amorphous InGaZnO$_4$ cooled from the melt at 3 K/ps, O atom (neighbours Ga at 1.90 Å (which has 4 O), Ga at 2.06 Å (5 O), In at 2.17 Å (5 O), In at 2.27 Å (5 O); 3.26 Å from the defect) at an O vacancy (charge +2; the missing O was bonded to 1 In, 1 Ga and 2 Zn; nearest metals Zn at 2.1 Å, Zn at 2.2 Å, Ga at 2.2 Å, In at 2.3 Å and Ga at 2.9 Å)
functional: HSE06 on r²SCAN geometries
remark: such values missed their lab check; a learned potential made the glass; the sign means little, as η is near 1
quadrupole coupling C_Q of ¹⁷O: 1.60 MHz
field-gradient asymmetry η: 0.93